DFT results

Zr₄Al (001) (I4/m, #87), film thickness 6.4 Å by TM → work function 3.7 eV
La₂Ru₃RhSi₂P₂ (C2, #5) by DFT-r2SCAN → average distance from Ru to its 4 nearest neighbors 2.361 Å, average distance from Rh to its 4 nearest neighbors 2.395 Å
TiPd3 (I4/mmm), (100) surface, 7.7 Å film by DFT (LDA) → work function 4.6 eV
In6PAsSb4 (P1), Sn substituting for Sb (site 3 of 4), 1 in 8 by DFT-PBEsol → substitution energy E_sub 0.6 eV
AuCoS₂ (P6₃/mmc, #194), Rh atom occupying a Co lattice site (RhCo), 1/8 substitution by r²SCAN+rVV10 → theoretical largest Eg near the Fermi energy 0.558 eV, theoretical energy separation between the highest filled and lowest empty states 0.558 eV
SrBeF₄ (P2₁/c, #14), Ga atom occupying a Be lattice site (GaBe), 1/8 substitution by DFT-HSE06 (remark: doubtful: two programs disagree under PBEsol) → highest spin magnetic moment among all atomic sites 0.172 Bohr magnetons
Ta₅W₄Cu (101) (P4/mmm, #123), film thickness 12.6 Å by DFT-HSE06 → theoretical bandgap energy 0.0 eV
TiSn3S6Te2 (P3m1), Cl substituting for S (site 3 of 6), 1 in 24 by HSE06+D3(BJ) (remark: doubtful: it includes the strain energy of another functional's geometry) → substitution energy E_sub 0.4 eV
NbRh₂Al (110) (P4/mmm, #123), film thickness 6.1 Å by DFT-HSE06 → theoretical bandgap energy 0.0 eV
Cd₆HgS₆Se (R3m, #160), neutral S vacancy (VS) (site 1 of 6), relative to the pure elements, supercell of 42 atoms by DFT-r2SCAN → energy of formation 1.8 eV
Y₃Cu₂Ga₉ (C2/m, #12) by DFT (LDA) → density of states within about 0.4 eV of the Fermi energy 0.344 states/eV per atom
YCu₄P₂ (P4₂/mnm, #136), neutral antisite P on the Cu sublattice (PCu), 28 atoms per supercell by DFT-PBEsol → density of states within about 0.4 eV of the Fermi energy 0.261 states/eV per atom
CoS2Cl2 (C2/m), Se substituting for S (3-fold site), 1 in 12 by DD-RSH-CAM → theoretical largest Eg near the Fermi energy 2.002 eV, theoretical energy separation between the highest filled and lowest empty states 2.002 eV
MgTa₄Rh₅ (P4/mmm, #123), neutral antisite Rh on the Mg sublattice (RhMg), 40 atoms per supercell by DFT-PBEsol → density of states within about 0.4 eV of the Fermi energy 0.850 states/eV per atom
ZrTiSe₄ (P2/m, #10), C atom occupying a Se lattice site (CSe) (next to 1 Ti and 2 Zr), 1/16 substitution by rVV10 → substitution energy E_sub 3.5 eV
SrZn₂InGa (Imm2, #44) by BLYP → theoretical bandgap energy 0.0 eV
BaAu₂GeTe₄ (010) (I222, #23), film thickness 11.9 Å by DFT-HSE06 → avg. NN distance rNN 2.725 Å, slab thickness between the outermost nuclei 11.74 Å, smallest interatomic separation 2.598 Å
MnSb₂ (111) (Pa3̄, #205), film thickness 11.2 Å by DFT-HSE06 (remark: doubtful: it includes the strain energy of another functional's geometry) → surface formation energy 0.6 J m-2
CaRuCuSi2 (I-4m2), (100) surface, 6.0 Å film by HSE03 → theoretical bandgap energy 0.0 eV
NiRh₂S₄ (I4₁/amd, #141), Co atom occupying a Ni lattice site (CoNi), 1/4 substitution by DFT-r2SCAN → substitution energy E_sub 0.4 eV
Ru₄RhAl₅, (110)-oriented film, approximately 9 Å thick, {310} in cubic notation by HSE12s+SOC → theoretical bandgap energy 0.0 eV
SrLaCu₂As₂ (112̄0) (P3̄m1, #164), film thickness 4.2 Å by DFT-PBEsol → theoretical bandgap energy 0.0 eV
CaAuIn (100) (Pnma, #62), film thickness 10.9 Å by WC (remark: doubtful: it includes the strain energy of another functional's geometry) → surface formation energy 1.1 J m-2
Y₈CGe₃Te₄ (R3̄m, #166), Sb atom occupying a Ge lattice site (SbGe), 1/6 substitution by DFT (LDA) (remark: doubtful: it includes the strain energy of another functional's geometry) → substitution energy E_sub -0.6 eV
V₂Ru₃Ge₂ (112̄0) (R3m, #160), film thickness 10.4 Å by PET-OMAD-S (machine-learned potential) → surface formation energy 2.2 J m-2
HfS₃ (P2₁/m, #11), Te atom occupying a Hf lattice site (TeHf), 1/8 substitution by HSE06+D3 → lattice parameter a 5.103 Å, cell parameter along the b axis 3.630 Å, c 9.168 Å, mean dopant–neighbour distance over the 8 closest atoms 2.757 Å, change in average atomic volume 2.509 %
FeNiTe, Mn substituting for Fe in a sheet, 1 in 8 by DFT-r2SCAN → lattice parameter a 4.044 Å, vertical distance between the top and bottom atoms 4.574 Å, mean dopant–neighbour distance over the 13 closest atoms 2.722 Å, per-atom area change ΔA/A0 0.523 %
gamma-Fe, substitutional Co impurity (CoFe), 3.7% Co doping by OFR2 → density of states within about 0.4 eV of the Fermi energy 1.090 states/eV per atom, spin polarization near the Fermi level -60.58 %, net magnetic moment of the simulation cell (spin only) 69.94 Bohr magnetons, highest spin magnetic moment among all atomic sites 2.640 Bohr magnetons
K2CdSiTe4, (100) film, about 13 Å thick (on the ordered crystal's own axes) by DFT-HSE06 → EA 3.7 eV
Be₂HgZnS₄ (Cm, #8) by DFT-HSE06 → theoretical largest Eg near the Fermi energy 2.801 eV, theoretical energy separation between the highest filled and lowest empty states 2.801 eV
Ga5Al3P6As2 (Cm), Zn substituting for Al (next to 3 As and 1 P), 1 in 6 by DFT-r2SCAN → theoretical largest Eg near the Fermi energy 1.598 eV, theoretical energy separation between the highest filled and lowest empty states 0.000 eV
AgCuCdSiTe₄ (I4̄, #82) by MACE-MPA-0 (machine-learned potential) → G_VRH 14.93 GPa, Hill-averaged Young's modulus 39.99 GPa, second-order elastic constant C11 55.44 GPa, second-order elastic constant C12 36.95 GPa, second-order elastic constant C13 34.36 GPa, second-order elastic constant C33 51.91 GPa